Computed values

[r2SCAN+SOC] Tl₃ThCl₇ (No. 8): spin splitting ΔE_VB = 0.00 meV, α (VB spin splitting) = 0.09 eV Å, CB spin splitting = 160 meV, spin-splitting parameter α of the conduction band = 0.51 eV Å
[r2SCAN+SOC] Rb₄K₃O₂I₃ (No. 71): spin splitting ΔE_VB = 0.00 meV, α (VB spin splitting) = 0.00 eV Å, CB spin splitting = 0.00 meV, spin-splitting parameter α of the conduction band = 0.00 eV Å
[r2SCAN+SOC] KNa2IrBr6 (R3): spin splitting ΔE_VB = 8 meV, CB spin splitting = 4 meV
[r2SCAN+SOC] Pb₂SnSe₃ (No. 71): spin splitting ΔE_VB = 0.00 meV, α (VB spin splitting) = 0.00 eV Å, CB spin splitting = 0.00 meV, spin-splitting parameter α of the conduction band = 0.00 eV Å
[r2SCAN+SOC] orthorhombic KSCN: spin splitting ΔE_VB = 0.00 meV, α (VB spin splitting) = 0.00 eV Å, CB spin splitting = 0.00 meV, spin-splitting parameter α of the conduction band = 0.00 eV Å
[r2SCAN+SOC] Rb₁₁O₅Br (No. 12): spin splitting ΔE_VB = 0.00 meV, α (VB spin splitting) = 0.00 eV Å, CB spin splitting = 0.00 meV, spin-splitting parameter α of the conduction band = 0.00 eV Å
[r2SCAN+SOC] La₄N₂Te₃ (No. 62): spin splitting ΔE_VB = 0.00 meV, α (VB spin splitting) = 0.00 eV Å, CB spin splitting = 0.00 meV, spin-splitting parameter α of the conduction band = 0.00 eV Å
[r2SCAN+SOC] K₂LiPaO₄ (No. 10): spin splitting ΔE_VB = 0.00 meV, α (VB spin splitting) = 0.00 eV Å, CB spin splitting = 0.00 meV, spin-splitting parameter α of the conduction band = 0.00 eV Å